Calculated properties

When P substituting for N in Ti2RhN [R-3m] (1 in 7) is calculated with HSE12s, the electronic density of states near the Fermi level (within about 0.4 eV) is 0.483 states/eV per atom.